r2SCAN gives an O atom (bonded to 2 In and 1 Ga at 1.82 to 2.21 Å) in amorphous InGaZnO4 quenched at 3 K/ps (defect-free quenched configuration #2) (remark: such values missed their lab check; a learned potential made the glass) a quadrupole coupling C_Q of ¹⁷O of 4.74 MHz and a field-gradient asymmetry η of 0.75.
LAK on r²SCAN geometries predicts that an O atom (bonded to 2 In and 2 Zn; 3.62 Å from the defect) at interstitial H (charge -1; as a hydroxyl; nearest metals Zn at 2.4 Å, Zn at 2.6 Å, Ga at 2.7 Å, In at 2.8 Å and In at 2.8 Å) in amorphous multicomponent oxide with In, Ga and Zn cations in a mole ratio of 4:2:3 (remark: such values missed their lab check; a learned potential made the glass; metals trap two of the electrons, and in HSE06 such forms are almost never as stable as charge +1) has a quadrupole coupling C_Q of ¹⁷O of -1.81 MHz.